Computed values

| Crystal | Symmetry | System | Functional | Remark | Result |
|---|---|---|---|---|---|
| rutile (TiO2) | - | Hg(Ti) defect, total magnetic moment 0 μB for q = 0 and 1 μB for q = -1, metastable configuration at q = -1 | DD-r²SCAN | one charge is never the lowest (negative U); depends on the cell's size | transition level ε(0/-) measured from the VBM 3.19 eV; transition level ε(0/-) measured down from the CBM 0.29 eV |
| diffusion of N along the Σ11 (113)[1-10] symmetric tilt GB in fcc Cu | - | - | r2SCAN meta-GGA | this method missed its lab check | energy barrier for interstitial nitrogen migration parallel to [1-10] 0.99 eV; energy barrier for interstitial nitrogen migration parallel to [33-2] 1.22 eV |
| free-standing (001) slab of polar orthorhombic (Pca21) HfO2 with 6 cation layers | - | ε_biaxial = -3%, bare slab, polar axis ∥ [001], +/− faces defined by as-cut P | r²SCAN+rVV10 | this method missed its lab check; the film left that phase as it relaxed, and what it became depends on the search | (d_1,2 − d_bulk)/d_bulk for cation planes numbered from the +P face 5.5 %; (d_2,3 − d_bulk)/d_bulk for cation planes numbered from the +P face 5.0 %; (d_3,4 − d_bulk)/d_bulk for cation planes numbered from the +P face 4.7 %; (d_4,5 − d_bulk)/d_bulk for cation planes numbered from the +P face 5.0 %; (d_5,6 − d_bulk)/d_bulk for cation planes numbered from the +P face 5.5 % |
| Al(C2H5)3* → Al(C2H5)2* + C2H5* over Al3Sc(111) terminated by Al and Sc, N(CH3)2 precoverage 3.4 nm⁻² | - | periodic surface cell of 1.16 square nanometres | RPBE//rev-vdW-DF2 | the layer rearranges into a higher form than its reference, and a lower one may exist; any barrier to entering the layer is left out | transition-state energy relative to the gas-phase reactant 2.74 eV |
| O monovacancy close to the am-SiO2/beta-Ga2O3(-201) heterointerface | - | 2-coordinated site (all Si) in amorphous SiO2, 3.1 Å away from interface 2 | HSE06 hybrid DFT | one site in one model | total spin magnetization in charge state +1 1 μB; shortest Si-Si distance across the vacancy in charge state +1 4.16 Å; max. Hirshfeld spin per atom (Si, q = +1) 0.63 μB |
| wurtzite AlN | P63mc | Zr on Al's site next to interstitial N, charge -1, spin 1/2, about C1 symmetry, nucleus: N with 4 Al at 1.82 to 1.96 Å, 4.5 Å from the atom with the most spin | HSE06 hybrid DFT | this charge is never the stable one | ¹⁴N HFC principal value Aii (lowest in magnitude) 12.3 MHz; intermediate-magnitude principal value of the ¹⁴N hyperfine tensor 12.5 MHz; largest-magnitude principal value of the ¹⁴N hyperfine tensor 21.6 MHz; core-polarization contribution to the ¹⁴N isotropic hyperfine coupling constant -2.78 MHz |
| single cobalt adatom on Ta(110) whose surface layer is a quarter Cu | - | - | transition-state theory on r²SCAN+rVV10 | not checked against measurements; the adatom is metastable, as it's lower once it enters or rearranges the surface; functionals disagree on its spin; the added element's arrangement is assumed | single-path hopping rate in the most favorable direction at 25 °C 0.071 s⁻¹; single-path hopping rate in the most favorable direction at 100 °C 43 s⁻¹; single-path hopping rate in the most favorable direction at 250 °C 65000 s⁻¹; single-path hopping rate in the most favorable direction at 400 °C 3.7e+06 s⁻¹ |
| the reaction Cu(dmap)2* → Cu(CH3N(CH3)CH2CH(CH2)O)(dmap)* + H* on Al-terminated θ-CuAl2(001) precovered with 2.7 C2H5 per nm² | - | 1.83 nm² cell, dmap: 1-dimethylamino-2-propoxide | RPBE//rev-vdW-DF2 | the surface itself rearranges; an adsorbed state may be short-lived | activation energy from the adsorbed reactant 1.61 eV |